{"formula": "PdPt3Se8", "case": "atomically thin sheet", "xc": "LDA", "ionization potential [eV]": 5.86}
{"formula": "Ir5Ni", "sg": "Pm, #6", "xc": "r²SCAN", "D(E) averaged from about 0.4 eV below to about 0.4 eV above E_F [states/eV per atom]": 1.283}